| Compound | Space group | Theory | Birefringence magnitude | Index of refraction (n) |
|---|---|---|---|---|
| LiMoO3F | C2/m | HSE06, of the electrons alone, at long wavelengths | 0.278 | 1.750 |